First-principles data

According to PBEsol, hexagonal delafossite ScCuO2 (remark: without LO-TO splitting) has a maximum zone-center phonon frequency (no LO-TO splitting) of 734 cm^-1.
At the PET-OMat-S (machine-learned potential) level, Sc3In2N5 (space group I4/mmm) (-3% biaxial strain in the (001) plane, other dimensions held) (remark: without LO-TO splitting) shows a maximum zone-center phonon frequency (no LO-TO splitting) of 613 cm^-1.
At the PET-MAD-S 1.6 (machine-learned potential) level, HgZnSSe (space group R3m) (remark: without LO-TO splitting) shows a maximum zone-center phonon frequency (no LO-TO splitting) of 289 cm^-1.
According to PBEsol, K2SiBrI5 (space group I4mm, tetragonal) (remark: without LO-TO splitting) has a maximum zone-center phonon frequency (no LO-TO splitting) of 323 cm^-1.
According to PBE+D3(BJ), ScLuO2Br2 (space group P4mm, tetragonal) (remark: without LO-TO splitting) has a maximum zone-center phonon frequency (no LO-TO splitting) of 582 cm^-1.
According to MACE-MPA-0 (machine-learned potential), a nanosheet of AuAlSe2 (gold aluminum selenide) (biaxial strain ε∥ = +1.5%) (remark: doubtful: it relaxed to a cell whose proportions differ from the given one's by over 8%; without LO-TO splitting) has a maximum zone-center phonon frequency (no LO-TO splitting) of 344 cm^-1.
At the LDA level, HfZr (space group P-6m2) (remark: without LO-TO splitting) shows a maximum zone-center phonon frequency (no LO-TO splitting) of 145 cm^-1.
According to PBEsol, MgZn2O3 (magnesium zinc oxide) (space group P-3m1, trigonal) (biaxially strained by +4.5% in the (0001) plane, cell otherwise fixed) (remark: without LO-TO splitting) has a maximum zone-center phonon frequency (no LO-TO splitting) of 499 cm^-1.
At the r²SCAN level, TiAl (space group P-6m2) (-1.6% biaxial strain in the (11-20) plane) (remark: without LO-TO splitting) shows a maximum zone-center phonon frequency (no LO-TO splitting) of 368 cm^-1.
In the lab, unstrained C (diamond, Fd-3m) shows a highest zone-centre phonon of 1332 cm⁻¹ (single crystal, Raman). According to GFN1-xTB (tight binding), rhombohedral graphite (C) (space group R-3m, rhombohedral) (biaxially strained by +2% in the (0001) plane, cell otherwise fixed) (remark: without LO-TO splitting) has a maximum zone-center phonon frequency (no LO-TO splitting) of 1376 cm^-1.
At the SevenNet-0 (machine-learned potential) level, ordered W0.5Mo0.5O3 (space group P4mm, tetragonal) (remark: without LO-TO splitting) shows a maximum zone-center phonon frequency (no LO-TO splitting) of 924 cm^-1.
At the PBEsol level, ordered Ga0.5Al0.5P (space group P3m1, trigonal) (remark: without LO-TO splitting) shows a maximum zone-center phonon frequency (no LO-TO splitting) of 444 cm^-1.